Simulation summary

chromium silicon telluride [R-3] (element: Cr) was studied in r2SCAN+U+V (U and V by linear response), where its r2SCAN+U+V max. site moment equals 3.81 Bohr magnetons.